Crystal & Symmetry & Theory & Remark & Energy of mixing from Ba3PbO5 and Sr3PbO5 in the P-43m structure [meV/atom] \\
\hline
PbSr$_2$BaO$_5$ & P-42m & hybrid DFT (HSE06) & doubtful: the cell and its end members may not have kept one structure & 5.361 \\